Calculated properties

| compound | space group | theory | maximum ρλ over the transport axes [×10⁻¹⁶ Ω m²] |
|---|---|---|---|
| Hf | R-3m, no. 166 | r2SCAN | 13.6 |